crystal, space group, system, theory, remark, result
a-In–Ga–Zn–O with cation ratio In:Ga:Zn = 1:2:1, -, "O atom (neighbours Ga at 1.80 Å (which has 5 O), In at 2.13 Å (5 O), In at 2.25 Å (4 O); 3.41 Å from the defect) at an O vacancy with one H 3.9 Å away (charge -1; as H on metal; the missing O was bonded to 2 Ga and 1 Zn; the metals nearest to the vacant site are Ga at 1.3 Å, Ga at 2.1 Å, In at 2.1 Å, Ga at 3.3 Å and Ga at 3.4 Å)", LAK ΔSCF on r2SCAN geometries, "not checked against measurements; a learned potential made the glass; metals trap two of the electrons, and in HSE06 such forms are almost never as stable as charge +1; without the cell's charged background, about 0.2 eV higher per unit of positive charge", O 1s core-level binding energy shift relative to the O average in the defect-free film -1.03 eV
OH-terminated bixbyite In2O3(111) with a bridging OH density of 3.4 nm⁻², -, "O atom (in C2H3O2; bonded to C, and to In of the surface; accepting an H bond from O) of reacted acetic acid (split into C2H3O2 (on In) and H (on O)), adsorbed at a surface density of 0.56 × 10¹⁴ per cm²", PBEsol ΔSCF on r2SCAN+rVV10 geometries, not checked against measurements; other products may be lower, ΔBE(O 1s) vs. O bonded to C in AcOH(g) -1.85 eV
HfO2-on-SiO2 dielectric stack on the (001) surface of silicon, -, O atom (bonded to 1 Si at 1.61 Å and 2 Hf at 2.15 to 2.32 Å; 3.3 Å from the defect's centre; 0.4 Å into the amorphous HfO2 from the SiO2/HfO2 interface nearest the channel's lower face) at Si on Hf's site (charge 0; 1.9 Å into the amorphous HfO2 from the SiO2/HfO2 interface nearest the channel's lower face) in a stack, PBEsol ΔSCF on HSE06 geometries, atoms' shifts narrowly missed their lab check; one small model of the interface; includes a wider rearrangement of the stack, "O 1s binding energy shift with respect to the same atom without the defect -0.76 eV; O 1s chemical shift due to initial-state effects, relative to the same atom in the defect-free system -0.93 eV; final-state contribution to the O 1s core-level shift relative to the same atom without the defect 0.17 eV"
amorphous HfO2/amorphous In2O3 heterostructure, -, O atom (bonded to 4 In at 2.09 to 2.30 Å; 3.8 Å from the defect's centre; 4.8 Å into the amorphous In2O3 from the interface) at an O vacancy (charge +2; 2.6 Å into the amorphous In2O3 from the interface) in a stack, r2SCAN ΔSCF on HSE06 geometries, atoms' shifts narrowly missed their lab check; one small model of the interface; includes a wider rearrangement of the stack, O 1s chemical shift from the average binding energy in the bulk-like region of the amorphous In2O3 in the absence of the defect 0.94 eV
amorphous oxide of In and Zn in the atomic ratio 1:5, -, "O atom (neighbours Zn at 1.87 Å (which has 4 O), Zn at 1.89 Å (4 O), In at 2.02 Å (6 O); 2.35 Å from the defect) at an O vacancy holding two H (charge 0; as two H on metals; the missing O was bonded to 2 In and 2 Zn; nearest metals Zn at 2.1 Å, Zn at 2.1 Å, In at 2.2 Å, In at 2.8 Å and Zn at 3.2 Å)", HSE06 ΔSCF on r2SCAN geometries, not checked against measurements; a learned potential made the glass, O 1s core-level binding energy shift relative to the O average in the defect-free film -0.84 eV
"hydroxylated monoclinic ZrO2(-111), with 4.5 bridging OH per nm²", -, "O atom (bonded to C, and to Zr of the surface) of intact adsorbed CoCp(CO)2, coverage 0.75 per nm²", r2SCAN ΔSCF on r2SCAN+rVV10 geometries, "not checked against measurements; less sure, as electrons probably drifted into a level that the hole pulls down", core-level O 1s binding-energy shift (relative to O bonded to C in gaseous CoCp(CO)2) -0.35 eV; final-state (screening) part of the O 1s shift (relative to O bonded to C in gaseous CoCp(CO)2) -1.14 eV
4H-SiC substrate with its polar faces covered by nitrided SiO2, -, O atom (bonded to 2 Si at 1.63 Å with an angle of 122°; 4.3 Å from the defect's centre; 3.1 Å into the amorphous SiO2 from the interface at the Si face (0001) of 4H-SiC) at an O vacancy (charge 0; 5.4 Å into the amorphous SiO2 from the interface at the C face (000-1) of 4H-SiC) in a stack, HSE06 ΔSCF, atoms' shifts narrowly missed their lab check; one small model of the interface, O 1s binding energy shift with respect to the same atom without the defect -0.06 eV
a-HfO2 functionalized with OH at 6.7 groups/nm², -, "O atom (bonded to C and Ti) of intact adsorbed Ti(OMe)4, adsorbed at a surface density of 0.84 × 10¹⁴ per cm²", r2SCAN ΔSCF on r2SCAN+rVV10 geometries, "not checked against measurements; one small patch, and a learned potential made the glass; a bond of the surface opens", core-level O 1s binding-energy shift (relative to O bonded to C and Ti in gaseous Ti(OMe)4) -0.51 eV; initial-state part of the O 1s shift (relative to O bonded to C and Ti in gaseous Ti(OMe)4) 0.70 eV; final-state (screening) part of the O 1s shift (relative to O bonded to C and Ti in gaseous Ti(OMe)4) -1.21 eV
a-In–Ga–Zn–O with cation ratio In:Ga:Zn = 2:3:1, -, "O atom (neighbours Ga at 1.84 Å (which has 5 O), Ga at 1.87 Å (4 O)), sample 5, generated by quenching, no defect introduced", HSE06 ΔSCF on r2SCAN geometries, not checked against measurements; a learned potential made the glass, O 1s core-level binding energy shift relative to the O average in the defect-free film -0.30 eV
amorphous oxide of In and Zn in the atomic ratio 1:1, -, "O atom (neighbours Zn at 1.90 Å (which has 4 O), Zn at 1.96 Å (3 O), In at 2.05 Å (6 O), Zn at 2.29 Å (4 O); 2.52 Å from the defect) at an O vacancy with one H 2.3 Å away (charge -1; as H on metal; the missing O was bonded to 1 In and 3 Zn; the metals nearest to the vacant site are In at 1.9 Å, Zn at 2.0 Å, Zn at 2.2 Å, Zn at 2.2 Å and In at 3.0 Å)", r2SCAN ΔSCF, "not checked against measurements; a learned potential made the glass; it may ionize in a larger cell; metals trap two of the electrons, and in HSE06 such forms are almost never as stable as charge +1; without the cell's charged background, about 0.2 eV higher per unit of positive charge", O 1s core-level binding energy shift relative to the O average in the defect-free film -0.25 eV
"amorphous Si2N2O terminated with 1.7 NH2, 3.4 OH and 3.4 NH per nm²", -, "O atom (in C2HF3O2; bonded to C, and to Si of the surface) of reacted CF3COOH (inserted into a surface Si-N bond), adsorbed at a surface density of 0.85 × 10¹⁴ per cm²", r2SCAN ΔSCF on r2SCAN+rVV10 geometries, "not checked against measurements; one small patch, and a learned potential made the glass; the surface is metastable, as it has a lower form; other products may be lower", "ΔBE(O 1s) vs. O bonded to C in CF3COOH(g) -1.93 eV; initial-state term of ΔEB(O 1s) relative to O attached to C in CF3COOH gas -0.31 eV; electronic relaxation part of the oxygen 1s XPS shift, referenced to O attached to C in CF3COOH vapour -1.62 eV"
ordered Hf0.5Zr0.5O2, "Pc, monoclinic", "Vac_Zr-Ta_Hf associate, polar orthorhombic phase, Hf and Zr in alternate (001) planes, charge -3, atom: O with 1 Ta at 1.83 Å and 1 Hf at 2.09 Å, 1.8 Å from the defect", HSE06 ΔSCF on r2SCAN geometries, such values missed their lab check, O 1s BE shift referenced to the same crystallographic site in the pristine host -0.42 eV; O 1s core-level binding energy shift relative to the average over O sites in the perfect crystal -0.66 eV
a-Ga2O3, -, "O atom (neighbours Ga at 1.85 Å (which has 4 O), Ga at 1.91 Å (3 O), Ga at 1.92 Å (4 O); 2.61 Å from the defect) at interstitial H (charge -1; as H on metal; nearest metals Ga at 1.5 Å, Ga at 2.2 Å, Ga at 2.7 Å, Ga at 2.8 Å and Ga at 2.9 Å)", r2SCAN ΔSCF, "not checked against measurements; a learned potential made the glass; usually not the lowest form at this charge; without the cell's charged background, about 0.2 eV higher per unit of positive charge", O 1s core-level binding energy shift relative to the O average in the defect-free film -0.01 eV
bare In0.5Ga0.5As (110) substrate, -, "O atom (bonded to C, and to Ga of the surface; accepting an H bond from O) of intact adsorbed hexafluoroacetylacetone (enol), adsorbed at a surface density of 0.69 × 10¹⁴ per cm²", PBEsol ΔSCF on r2SCAN+rVV10 geometries, not checked against measurements; the alloy is an ordered stand-in, shift in O 1s binding energy from O bonded to C in gaseous Hhfac -2.60 eV
amorphous Al2O3 on amorphous InGaZnO4, -, "O atom (bonded to 1 H at 0.97 Å, 1 Ga at 1.85 Å and 1 Zn at 1.94 Å; bonded to the added H; 1.5 Å into the amorphous InGaZnO4 from the interface) at Sn on Ga's site with added H (charge +2; 2.0 Å into the amorphous InGaZnO4 from the interface) in a stack", PBEsol ΔSCF on HSE06 geometries, atoms' shifts narrowly missed their lab check; one small model of the interface; includes a wider rearrangement of the stack, "O 1s binding energy shift with respect to the same atom without the defect 2.32 eV; O 1s chemical shift due to initial-state effects, relative to the same atom in the defect-free system 1.54 eV; final-state contribution to the O 1s core-level shift relative to the same atom without the defect 0.78 eV"
hydroxylated rutile SnO2(110) with 4.7 terminal and 4.7 bridging OH per nm², -, "O atom (in HO2; bonded to O, and to Sn of the surface; accepting an H bond from O) of the adsorbed product of the step OH* + H2O2 → OOH* + H2O, adsorbed at a surface density of 0.78 × 10¹⁴ per cm²", HSE06 ΔSCF on r2SCAN+rVV10 geometries, not checked against measurements; the product may have lower forms, BE(O 1s) − BE(O 1s of O bonded to H and O in gaseous H2O2) -3.52 eV
HfSiO4, I41/amd, "Bi on Hf's site, charge +1, atom: O with 1 Si at 1.65 Å, 1 Bi at 2.14 Å and 1 Hf at 2.26 Å, 2.1 Å from the defect", PBEsol ΔSCF on r2SCAN geometries, such values missed their lab check, O 1s core-electron binding energy shift (ΔCEBE) relative to the pristine lattice 0.49 eV
amorphous Al2O3/amorphous SiO2 heterostructure, -, O atom (bonded to 4 Al at 1.82 to 1.99 Å; 4.8 Å from the defect's centre; 1.6 Å into the amorphous Al2O3 from the interface) at an O vacancy with added 2 F (charge 0; 1.8 Å into the amorphous Al2O3 from the interface) in a stack, PBEsol ΔSCF on HSE06 geometries, atoms' shifts narrowly missed their lab check; one small model of the interface; includes a wider rearrangement of the stack, "O 1s chemical shift from the average binding energy in the bulk-like region of the amorphous Al2O3 in the absence of the defect 0.34 eV; initial-state O 1s CLS vs. the mean line of the defect-free a-Al2O3 interior 0.31 eV; O 1s binding energy shift arising from final-state effects, relative to the average line inside the amorphous Al2O3 in the absence of the defect 0.03 eV"
SiO2 on the polar faces of GaN, -, O atom (bonded to 1 Si at 1.59 Å and 1 Ga at 1.79 Å with an angle of 121°; 3.0 Å from the defect's centre; 1.3 Å into the amorphous SiO2 from the interface at the N face (000-1) of GaN) at an N dangling bond (backed by three Ga) with O in place of the N (charge 0; 1.0 Å into the GaN from the interface at the N face (000-1) of GaN) in a stack, PBEsol ΔSCF on HSE06 geometries, atoms' shifts narrowly missed their lab check; one small model of the interface, "O 1s chemical shift from the average binding energy in the bulk-like region of the amorphous SiO2 in the absence of the defect -1.18 eV; initial-state O 1s CLS vs. the mean line of the defect-free a-SiO2 interior -0.31 eV; O 1s binding energy shift arising from final-state effects, relative to the average line inside the amorphous SiO2 in the absence of the defect -0.87 eV"
amorphous oxide of In and Ga in the atomic ratio 1:1, -, "O atom (of a hydroxyl; neighbours Ga at 2.03 Å (which has 5 O), Ga at 2.10 Å (5 O), In at 2.31 Å (6 O); H at 0.971 Å; 0.97 Å from the defect) at interstitial H (charge +1; as a hydroxyl; nearest metals Ga at 2.5 Å, In at 2.6 Å, Ga at 2.6 Å, Ga at 2.7 Å and In at 2.8 Å)", r2SCAN ΔSCF, "a learned potential made the glass; includes a lasting rearrangement of the glass; without the cell's charged background, about 0.2 eV higher per unit of positive charge", O 1s core-level binding energy shift relative to the O average in the defect-free film 1.48 eV
amorphous SiO2 on amorphous InGaZnO4, -, added O atom (bonded to 2 Si at 1.59 to 1.73 Å with an angle of 148°; 1.6 Å into the amorphous SiO2 from the interface) at interstitial O (charge -2; 1.6 Å into the amorphous SiO2 from the interface) in a stack, PBEsol ΔSCF on HSE06 geometries, atoms' shifts narrowly missed their lab check; one small model of the interface; includes a wider rearrangement of the stack; atoms move off their sites; includes this model's interface dipole, "O 1s chemical shift from the average binding energy in the bulk-like region of the amorphous InGaZnO4 in the absence of the defect -0.12 eV; initial-state O 1s CLS vs. the mean line of the defect-free a-InGaZnO4 interior -1.62 eV; O 1s binding energy shift arising from final-state effects, relative to the average line inside the amorphous InGaZnO4 in the absence of the defect 1.50 eV"
a-In–Ga–Zn–O with cation ratio In:Ga:Zn = 1:3:2, -, "O atom (neighbours Ga at 1.85 Å (which has 4 O), Zn at 1.93 Å (4 O), In at 2.12 Å (4 O); 2.63 Å from the defect) at an O vacancy (charge +2; the missing O was bonded to 2 Ga; nearest metals Ga at 1.6 Å, Ga at 2.7 Å, Zn at 2.8 Å, Ga at 3.1 Å and In at 3.5 Å)", LAK ΔSCF on r2SCAN geometries, "not checked against measurements; a learned potential made the glass; includes a lasting rearrangement of the glass; without the cell's charged background, about 0.2 eV higher per unit of positive charge", O 1s core-level binding energy shift relative to the O average in the defect-free film 0.06 eV
amorphous oxide of In and Zn in the atomic ratio 5:1, -, "O atom (of a hydroxyl; neighbours In at 2.14 Å (which has 5 O), In at 2.15 Å (6 O); H at 1.000 Å; 1.0 Å from the defect) at interstitial H (charge -1; as a hydroxyl; nearest metals In at 2.6 Å, In at 2.7 Å, In at 2.7 Å, In at 3.0 Å and In at 3.1 Å)", r2SCAN ΔSCF, "a learned potential made the glass; it may ionize in a larger cell; metals trap two of the electrons, and in HSE06 such forms are almost never as stable as charge +1; includes a lasting rearrangement of the glass; without the cell's charged background, about 0.2 eV higher per unit of positive charge", O 1s core-level binding energy shift relative to the O average in the defect-free film 0.27 eV
Al2O3 film on the As-terminated In0.5Ga0.5As(001) substrate, -, O atom (bonded to 3 Al at 1.82 to 1.90 Å; 2.4 Å from the defect's centre; 3.5 Å into the amorphous Al2O3 from the interface) at an O vacancy (charge 0; 2.8 Å into the amorphous Al2O3 from the interface) in a stack, PBEsol ΔSCF on HSE06 geometries, atoms' shifts narrowly missed their lab check; one small model of the interface; the alloy is an ordered stand-in, "O 1s chemical shift from the average binding energy in the bulk-like region of the amorphous Al2O3 in the absence of the defect 0.38 eV; initial-state O 1s CLS vs. the mean line of the defect-free a-Al2O3 interior 0.74 eV; O 1s binding energy shift arising from final-state effects, relative to the average line inside the amorphous Al2O3 in the absence of the defect -0.36 eV"